First-principles data

Hf2Ni3Si (space group P63/mmc)
functional: r²SCAN
magnetic moment: 0.00 μB per atom

Co2 Ge1 (space group Pnma, #62)
functional: PBEsol
elastic shear modulus: 90 GPa
elastic modulus: 236 GPa

B32 C16 La16 Pd31 Sn1 (space group I-42m, #121)
functional: r²SCAN
magnetic moment: 0.00 μB per atom

Li1 O6 Sr3 Ta1 (space group R-3c, #167)
functional: HSE06
formation energy: -2.90 eV per atom

Lu1 N3 Zr2 (space group P-3m1, #164)
functional: r²SCAN
formation energy: -2.00 eV per atom

NaZnAs (space group P4/nmm)
functional: r²SCAN
lowest antisite pair formation energy: 1.96 eV

Mn3Pt12In (space group Im-3m)
functional: r²SCAN, with faces that a learned potential relaxed and DFT didn't
energy of formation of a 5 nm nanocrystal based on surface slabs optimised with an ML potential instead of DFT: -0.217 eV per atom

B3 Mn1 Ti1 (space group Cmcm, #63), (131) face
functional: PET-MAD
non-dissociative H2O adsorption energy for structures optimised and evaluated with a machine-learning interatomic potential: -1.07 eV

Mg2 Pd5 Pt4 (space group P-1, #2)
functional: r²SCAN
V/N: 15.2 A^3/atom

O16 P3 V1 Zn6 (space group P1, #1)
functional: PBE0
calculated bandgap: 6.13 eV

Br2 Cl2 Si1 (space group C2/c, #15)
functional: HSE06
calculated bandgap: 5.79 eV

Al1 Mo4 V5 (space group P4/mmm, #123)
functional: r²SCAN
V/N: 14.4 A^3/atom

KLuMgSe3 (space group Cmcm)
functional: r²SCAN+U, at the ground state's structure
Ce(III) 5d level depth below EC (est.): 0.57 eV

Al2 Pd3 Sr1 (space group P6/mmm, #191)
functional: r²SCAN
magnetic moment: 0.00 μB per atom

Cu1 Ge1 Hf1 (space group P-62m, #189)
functional: r²SCAN
V/N: 15.8 A^3/atom

PtIn6Ga2O8 (space group Fm-3m)
functional: DD-r²SCANH with spin-orbit coupling
calculated bandgap: 1.74 eV

α-Al2O3 (space group R-3c, #167), N_O center
functional: the study of a defect (r²SCAN, along one configuration coordinate)
Huang–Rhys parameter S of the defect center: 16.8
acceptor emission bandwidth at RT: 0.825 eV

Fe6 Ga6 Hf1 (space group Immm, #71)
functional: r²SCAN
mass per unit volume: 8.60 g/cm³
energy relative to competing phases: -34 meV atom⁻¹
atomisation energy per atom: 4.20 eV per atom
density of states at the Fermi level: 0.37 per eV per atom

As2 Ca1 Sn1 (space group I-42d, #122)
functional: HSEsol
calculated direct gap Eg^dir: 1.34 eV
mass per unit volume: 4.46 g/cm³

antiperovskite La3InN (space group Pm-3m, #221)
functional: r²SCAN+rVV10
specific surface energy of the easiest face in its most favourable termination: 0.88 J/m²
work function Φ for the most stable facet and termination: 2.94 eV

ordered Sn0.5Ge0.5O2 (space group P-421m, #113)
functional: HSE06
calculated direct gap Eg^dir: 2.99 eV

Mg4 Pd1 Y1 (space group Cmcm, #63)
functional: r²SCAN+rVV10, harmonic
min ω_opt(Γ) (r2SCAN, < 0 if imaginary): 80 cm^-1
highest zone-centre mode frequency from r²SCAN, neglecting LO–TO splitting: 290 cm^-1
ω_min at cell-doubling q-points (r2SCAN, negative if imaginary): -35 cm^-1
largest imaginary phonon frequency (r2SCAN, given as negative, 0 if none): -35 cm^-1
max. phonon freq. (r2SCAN): 293 cm^-1

ordered Hf0.75Ti0.25N (space group R-3m, #166), dilute limit of W doping
functional: r²SCAN
dilute heat of solution of W: 1.55 eV
solution energy of W at the solubility limit: 1.55 eV
volume change per W solute atom: -2.6 Å³

Ca3Pd7Si4 (space group C2/m)
functional: r²SCAN
formation energy: -0.79 eV per atom

Ba1 Ge2 P2 (space group P42mc, #105)
functional: an optimally tuned hybrid (PBE-based)
tuned percentage of short-range HF exchange: 18.0 %
spread of the WF selected for tuning: 4.13 Å²

Y2Rh2Zn (space group Immm)
functional: r²SCAN+rVV10
formation energy: -0.80 eV per atom

In1 Mg1 Sc1 (space group P-62m, #189)
functional: r²SCAN
magnetic moment: 0.00 μB per atom

BaGa(BO3)F2 (space group P63/m)
functional: r²SCAN+rVV10
mass per unit volume: 5.18 g/cm³
energy relative to competing phases: -17 meV atom⁻¹
atomisation energy per atom: 5.84 eV per atom

Ge7 Mn1 O32 Zr8 (space group C2, #5)
functional: HSE06
remark: the magnetic order is undecided
magnetic moment: 0.06 μB per atom

Cu7 N16 Na1 P8 (space group I-4, #82), (100) face
functional: r²SCAN
E_vac − EF: 5.06 eV

ordered ScTe0.8Se0.2 (space group C2/m, #12)
functional: r²SCAN
formation energy: -1.39 eV per atom

AlB2-type YB2 (space group P6/mmm), (11-21) surface
functional: r²SCAN+rVV10
surface energy per unit area: 2.11 J/m²